DFT results

| compound | space group | system | method | result |
|---|---|---|---|---|
| cubic HfNiRuAl | #216 | 99Ru Mössbauer spectrum | r2SCAN | Ru isomer shift relative to Ru metal -0.12 mm/s; Mössbauer quadrupole coupling of ruthenium 0.00 mm/s |
| monoclinic Hf2TaC2 | #15 | - | r2SCAN | 46 component of the elastic stiffness tensor in Voigt notation 28.5 GPa |